Simulation summary

formula & symmetry & functional & optical dielectric constant ε$_∞$ calculated with HSE06 \\
\hline
TlBSe3 & Cc & HSE06, on the structure from r²SCAN+rVV10 & 7.26 \\
potassium palladium sulfide (K$_2$Pd$_3$S$_4$) & Fddd, orthorhombic & HSE06, on the structure from r²SCAN+rVV10 & 5.93 \\
silver oxide (Ag$_2$O$_3$) & Fdd2, orthorhombic & HSE06, on the structure from r²SCAN & 8.76 \\
Al$_4$As$_4$SeZn & R3m, rhombohedral & HSE06, on the structure from r²SCAN+rVV10 & 7.73 \\